| Crystal | Case | Functional | Remark | ⁶⁷Zn quadrupole coupling constant (C_Q) [MHz] | EFG asymmetry parameter η |
|---|---|---|---|---|---|
| low-density a-InGaZnO4 (ρ = 5.24 g/cm³) | Zn atom (bonded to 4 O; 3.01 Å from the defect) at interstitial H (charge -1; as H on metal; nearest metals In at 1.7 Å, Ga at 2.7 Å, Zn at 3.0 Å, Zn at 3.3 Å and Ga at 3.5 Å) | DFT-r2SCAN | such values missed their lab check; a learned potential made the glass; usually not the lowest form at this charge | -22.6 | 0.10 |